Computed values

Formula & Method & Conduction band offset Ec(β-Al0.25Ga1.75O3) − Ec(β-AlIn0.25Ga0.75O3) [eV] & Theoretical Eg(β-AlIn0.25Ga0.75O3) [eV] & Theoretical Eg(β-Al0.25Ga1.75O3) [eV] \\
\hline
β-AlIn0.25Ga0.75O3/β-Al0.25Ga1.75O3 interface, (−201) orientation, at the in-plane lattice constant of β-Al1.25Ga0.75O3 & a dielectric-dependent hybrid+SOC & -0.374 & 5.856 & 5.501 \\